DFT results

We ran r2SCAN on a (100) slab of La<sub>4</sub>CoTe<sub>2</sub> (#139) (t<sub>film</sub> = 12.1 Å) and found that its D(E) averaged from about 0.2 eV below to about 0.2 eV above E<sub>F</sub> is 1.000 states/eV per atom.